EuCo2P2 in No. 139 by optPBE-vdW (remark: doubtful: it includes the strain energy of another functional's geometry) → energy of formation -0.88 eV per atom
CaIr4Zn8 in I4/mmm by DFT (r2SCAN) → energy of formation -0.35 eV per atom